Calculated properties

hybrid DFT (HSE06) run on m-hafnia, complex of substitutional Y on the Hf site and substitutional La on the Hf site, charge -1, spin 1/2, about C1 symmetry, nucleus: Hf with 7 O at 2.04 to 2.22 Å, 3.0 Å from the atom with the most spin (remark: this charge is never the stable one; the isotropic part lacks core polarization) finished: ¹⁷⁷Hf A-tensor eigenvalue of smallest magnitude = -6.11 MHz, hafnium-177 hyperfine interaction tensor eigenvalue with the middle absolute value = -6.43 MHz, largest-magnitude principal value of the ¹⁷⁷Hf hyperfine tensor = -7.32 MHz
r2SCAN+rVV10 run on Si(001)-2×1 surface without adsorbates, gain peak (mostly the Ge-H stretch of GeH bonded to three Si) in the infrared difference spectrum (after less before, reacting groups only, field normal to the surface, 20 cm-1 line width) of the step AsH3(g) → AsH2* + H* (at neighbouring atoms of two dimers in one row (bare Ge and bare Ge)), supercell cross-section 2.4 nm² (remark: not checked against measurements; the product may have lower forms) finished: gain in integrated IR intensity per cell, taken as that of one line of matching height = 15 km/mol
r2SCAN+rVV10 run on β-Si3N4(10-10) slab with 4.5 NH2 and 4.5 NH surface sites per nm², reaction N-H* + WF6 → N-WF5* + HF (first ligand exchange), slab area 1.32 nm² per cell (remark: other bonds change too) finished: final length of the W-N bond formed in the reaction = 1.78 angstrom
HSE06 on r2SCAN geometries run on amorphous In-Ga-Zn oxide (In:Ga:Zn = 2:1:3), Zn atom (bonded to 4 O at 1.90 to 2.02 Å) (the lower in coupling of 2 such), defect-free, quenched sample 3 (remark: such values missed their lab check; a learned potential made the glass) finished: ⁶⁷Zn quadrupole coupling constant (C_Q) = -20.3 MHz
DFT (r2SCAN) run on InGaZnO4 (R3m) with [Y_Zn] = 7.7×10²⁰ cm⁻³ (6.25% of all Zn sites), Ga and Zn ordered into separate layers, periodic impurities in the neutral charge state, lattice vectors from r2SCAN before doping, SOC off (remark: the same calculation in HSE06 missed its lab check) finished: calculated Eg(charged) − Eg(neutral) for the undoped host with as many extra electrons in jellium = -0.001 eV, optical band gap widening (undoped host, same electron concentration, jellium background) = 1.007 eV, optical effective mass of the undoped host with the same number of electrons added in a jellium background = 0.390 m_0, unscreened free-carrier plasma energy of the undoped crystal with as many electrons and a uniform neutralising background = 1.65 eV
RPBE ΔSCF on r2SCAN+rVV10 geometries run on pristine platinum (111) substrate, C atom (in C6H18N3Si; bonded to 3 H and N; C-N 1.48 Å; one of 5 alike) of reacted SiH(NMe2)3 (split into C6H18N3Si (on Pt) and H (on Pt)), adsorbed at a surface density of 0.94 × 10¹⁴ per cm² (remark: its lab check passed, but had no case like this; other products may be lower) finished: C 1s core-level binding energy relative to EF (calibrated against one experimental peak) = 285.37 eV
PBEsol on r2SCAN geometries run on α-cristobalite SiO2(101) with 4.9 F per nm², then modified (added HF: 0.6 per nm²), recoil ejection of SiF(OH) from the surface, kick along the outward normal to the group SiF(OH) as a whole, which has 2 Si-O bonds to the surface and whose Si lies 1.47 Å below the highest atom, 1.63 nm² cell at 0 K (remark: not checked against measurements) finished: single-point removal energy of neutral SiF(OH) with no geometry optimization = 10.65 eV
optB88-vdW//rev-vdW-DF2 run on CH3CH(CH3)OH(a) → CH3CH(CH2)OH(a) + H(a) on the Ru(0001) surface with a preadsorbed fluorine density of 11.8 atoms/nm², cell cross-section 1.02 nm^2 (remark: the same calculation in rev-vdW-DF2 missed its lab check on clean surfaces' barriers; the barrier may be too high, as the path starts above the reactants' lowest state; any barrier to entering the layer is left out) finished: transition-state energy referenced to the vapour-phase reactant = -0.06 eV
HSE06 on r2SCAN+rVV10 geometries run on free-standing (100) slab of antipolar orthorhombic (Pbca) ZrO2 with 6 cation layers, 2 O replaced with 2 NH per face per 27 Å² surface unit cell, indices based on a 10.1 × 5.3 × 5.1 Å unit cell (remark: not checked against measurements; the bare film is only metastable) finished: E(products) − E(reactants) per O replaced by NH when the bare slab reacts with NH3 and liberates H2O = 0.841 eV
RPBE//rev-vdW-DF2 run on CoH(PF3)4(a) → Co(PF3)4(a) + H(a) on Si-terminated CoSi2(111) predosed to a coverage of 5.4 Cl atoms/nm², cell cross-section 1.49 nm^2 (remark: only an estimate, as no saddle converged) finished: transition-state energy referenced to the vapour-phase reactant = 1.39 eV, transition-state energy relative to that on the clean surface, both referenced to the gas phase = -0.20 eV
collision-limit rate theory on ωB97M-V//ωB97X-D3(BJ) run on vapour-phase abstraction Al(CH3CH(CH3)O)(CH3)2 + Br → Al(CH3CH(CH2)O)(CH3)2 + HBr (remark: no saddle was found, and the real rate may be far lower; the pair may be trapped as a complex) finished: log10 of an upper bound on the high-pressure-limit rate coefficient in cm³ molecule⁻¹ s⁻¹ at 100 °C = -18.1, log10 of an upper bound on the high-pressure-limit rate coefficient in cm³ molecule⁻¹ s⁻¹ at 200 °C = -15.9, log10 of an upper bound on the high-pressure-limit rate coefficient in cm³ molecule⁻¹ s⁻¹ at 300 °C = -14.4, log10 of an upper bound on the high-pressure-limit rate coefficient in cm³ molecule⁻¹ s⁻¹ at 400 °C = -13.4
r2SCAN+rVV10//rev-vdW-DF2 run on cyclo[CH2CH2CHCHCH] on the Al-terminated D0₂₃-ZrAl3 (110) facet (remark: the same calculation in rev-vdW-DF2 missed its lab check) finished: formation energy relative to CH4(g) and H2(g) = 4.88 eV
HSE06 on r2SCAN geometries run on Ga-Zn-O in the amorphous phase (Ga:Zn at. ratio 1:2), O atom (bonded to 4 Zn at 1.92 to 1.99 Å), pristine, quenched model 7 (remark: such values missed their lab check; a learned potential made the glass) finished: ¹⁷O quadrupole coupling C_Q (eQV_zz/h) = 1.70 MHz
HSE06 band edges on the r2SCAN+rVV10 line-up run on wurtzite Al0.67Sc0.33N(0001) film sandwiched between two Pt(111) electrodes under short-circuit boundary conditions, 8 cation planes thick, ordered alloy with zigzag chains of the rarer cation, fcc Pt strained to fit the film, single domain, with 1/3 O added for each outermost cation at its top interface, polarized toward the top interface (remark: this method missed its lab check; an interface reacted) finished: φBn at the interface where P points from the electrode into the film = 2.00 eV, electron barrier Φe at the interface with positive bound polarization charge = 1.27 eV, Schottky barrier for holes ΦBp (P away from the contact) = 1.97 eV, p-type Schottky barrier with polarisation pointing towards the interface = 2.69 eV
optB88-vdW on rev-vdW-DF2 geometries run on pristine (0001) facet of Re, ordered monolayer of the amine C8H19N (R-NH2 → RNH2*, R = octyl), Γ = 4.36 molecules nm⁻², 2/cell (remark: not checked against measurements) finished: monolayer formation energy per molecule from the uncoated substrate and the vapor (negative values favorable) = -1.78 eV
DFT (r2SCAN) run on Ge vacancy near the HfO2/Ge(001) interface, d = 3.2 Å into Ge, interface 1, upper Ge (001)/HfO2, 4 Ge neighbours bonded to the site, EF = VBM(Ge), referenced to Ge (remark: one site in one model; includes a wider rearrangement of the stack; an unsure charge correction; not checked against measurements) finished: defect formation energy in charge state +4 = 0.77 eV, defect formation energy in charge state +3 = 0.48 eV, defect formation energy in charge state +2 = 0.34 eV, defect formation energy in charge state +1 = 0.76 eV